Task: estimate the r2SCAN+rVV10 result for Mg3O2Se (I4/mmm).
Answer: theoretical band gap 0.71 eV

Task: estimate the HSE06 result for wurtzite MgTe (P63mc).
Answer: theoretical band gap 3.37 eV
In experiments on it, the band gap is 3.49 eV (β, wurtzite, direct).

Task: estimate the r2SCAN+rVV10 result for monoclinic ScAs₃Se₆ (C2/m, #12).
Answer: theoretical band gap 1.12 eV

Task: estimate the r2SCAN+U result for SrFe2SiO5 (C2/c).
Answer: theoretical band gap 1.63 eV